## Ca2Ge7O16 (space group P-4b2), Ca vacancy, in the growth that favours it most
r2SCAN with HSE06 band edges results
remark: further charges may be stable
formation energy with Fermi level in mid gap: 3.40 eV